Q: What does DFT (LDA) give for the magnesium arsenide MgAs2 [#98]?
A: The elastic constant C44 is 25.38 GPa and the Poisson's ratio (Hill average) is 0.327.

Q: What does MACE-MPA-0 (machine-learned potential) give for intermetallic Mg2PtCu3 [#166]?
A: The elastic constant C44 is 44.24 GPa, the highest zone-centre vibration of the computed cell is 295.4 cm⁻¹, the Poisson's ratio (Hill average) is 0.304, the longitudinal speed of sound in a polycrystal is 4.614 km/s, the transverse speed of sound in a polycrystal is 2.448 km/s and the elastic Debye temperature is 329.7 K.